Au$_2$CuAg$_5$ [Pmm2, No. 25] by DFT (r2SCAN) → mean separation ⟨d⟩ between gold and its 11 closest neighbors 2.859 Å
Mg4Zr2AgAu3Ga4 [Pm] by DFT (r2SCAN) → mean separation ⟨d⟩ between gold and its 11 closest neighbors 2.898 Å, mean separation ⟨d⟩ between silver and its 11 closest neighbors 2.901 Å